At the r2SCANh level, Hf$_{16}$PtMg$_{15}$N$_{32}$ (P$\bar{4}$m2) shows a volume per atom of 11 A^3/atom.
According to DFT-r2SCAN, a (110) slab of Hf$_6$BiCeSi$_8$O$_{32}$ (I$\bar{4}$2m) (on: anion) has an adsorption energy of atomic hydrogen on a surface anion of -2.53 eV.
According to r2SCAN+U, CdI2-type nickel dioxide has a shear modulus G of 43 GPa and a Young's modulus E of 106 GPa.
At the DFT-r2SCAN level, a (011) slab of Os$_2$Re$_2$ZrY (Cmc2$_1$) shows a surface energy γ of 2.5 J/m2.
At the r2SCAN+rVV10, for its lowest face level, titanium nitride fluoride (P4/mmm) shows a surface energy of 0.76 J/m2 and a work function of 7.77 eV.
At the r2SCAN (on a learned potential's structures, which DFT didn't relax again where its forces were small, with any size correction from that potential's own relaxations) level, NbLi$_2$F$_6$ (P$\bar{3}$1m) (ion: F, by: vacancy, directions: 3) shows a migration barrier E$_m$ for 3D F diffusion by the vacancy mechanism of 0.48 eV.
At the DFT-r2SCAN level, Al$_2$BeSiP$_4$ (I$\bar{4}$2m) shows a density of 2.40 g/cm^3, a ΔE vs. competing phases of 30 meV/atom and a cohesive energy of the solid of 4.23 eV atom⁻¹.
At the r2SCAN+U level, a (001) slab of FeCa$_2$Li$_4$SiO$_8$ (P$\bar{4}$2m) (on: anion) shows an adsorption energy of atomic hydrogen on a surface anion of -1.87 eV.
At the DFT-HSE06 level, Ti$_2$PtSr$_3$O$_9$ (C2/m) shows a calculated energy gap of 3.4 eV.
According to RPBE, a (0001) slab of Bi$_3$La$_5$ (P6$_3$/mcm) has a non-dissociative N$_2$ adsorption energy with the RPBE functional of -3.14 eV.
At the DFT-r2SCAN level, InAuZn$_2$S$_4$ (R$\bar{3}$m) shows a calculated minimum direct energy gap of 2.00 eV.
At the DFT-PBEsol level, Cs$_2$SiSe$_3$ (C2/m) shows a net magnetic moment μ of 0.0 μ_B/atom.